Au6BBi2 (Fm-3m) by r2SCAN (remark: doubtful) → D(E) averaged from about 0.2 eV below to about 0.2 eV above EF 0.370 states/eV per atom